{"compound": "the gas-phase abstraction Si(OCH3)4 + Cl → Si(OCH2)(OCH3)3 + HCl", "method": "ωB97X-D3(BJ)", "Cl-H distance (new bond in the second product) [Å]": 1.28, "Cl-H Mayer bond order (new bond in the second product)": 0.99, "Hirshfeld charge on the Cl in the second product [e]": -0.13}
{"compound": "gas-phase abstraction channel Co(tmeda)Cl2 + Cl → Co(CH3N(CH3)CH2CHN(CH3)CH3)Cl2 + HCl", "system": "tmeda: tetramethylethylenediamine", "method": "ωB97X-D3(BJ)", "Cl-H distance (new bond in the second product) [Å]": 1.28, "Cl-H Mayer bond order (new bond in the second product)": 0.99, "Hirshfeld charge on the Cl in the second product [e]": -0.13}